We ran r²SCAN on europium orthotantalate [C2/c] and found that its average QTAIM charge of Eu is 2.18 e, its average QTAIM charge of Ta is 2.94 e and its average QTAIM charge of O is -1.28 e.
When Cs3NaPu2Cl9 [P-3m1] is calculated with r2SCAN+U, the average QTAIM charge of Cs is 0.90 e, the average QTAIM charge of Na is 0.88 e, the average QTAIM charge of Pu is 1.82 e and the average QTAIM charge of Cl is -0.80 e.
We ran r2SCAN+rVV10 on SrPuH2Cl8 [C2/m] and found that its average QTAIM charge of Sr is 1.64 e, its average QTAIM charge of Pu is 2.26 e, its average QTAIM charge of H is 0.40 e and its average QTAIM charge of Cl is -0.59 e.
We ran r²SCAN on Hf6Pd7Ga16 [Fm-3m] and found that its average QTAIM charge of Hf is 1.31 e, its average QTAIM charge of Pd is -1.04 e and its average QTAIM charge of Ga is -0.03 e.